Mg-La-Y compound MgLa2Y (space group C2/m, #12) / GGA-PBEsol (remark: doubtful: it relaxed to a cell whose proportions differ from the given one's by over 8%) / minimum optical phonon frequency ω_min at the Γ point (imaginary modes negative): 64.48 1/cm
ZrAuGe2 (space group P4/nmm) / PET-OMAD-S (machine-learned potential) / minimum optical phonon frequency ω_min at the Γ point (imaginary modes negative): 30.23 1/cm